DFT results

Crystal	Method	Interface distance d_int [angstrom]
CuPd(110) on MgWO4(010)	r2SCAN+rVV10	2.24
W(110) on polar orthorhombic hafnia-structured HfO2(100)	r2SCAN+rVV10	1.52
K(110) on KTaO3(110)	r2SCAN+rVV10	1.34
Pd(111) on rutile-structured TiO2(110)	r2SCAN+rVV10	1.82